* K2Te3 in Pnma, #62, biaxially strained by +2.25% in the (001) plane, cell otherwise fixed: hybrid DFT (HSE06) (remark: doubtful: the k-points may have missed a band edge, or a crossing of bands) calculated band gap 1.44 eV
* rutile F2Mg in P42/mnm, #136: GW (G0W0 from LDA) calculated band gap 11.77 eV; vs experiment: optical gap = 11.8 eV (single crystal)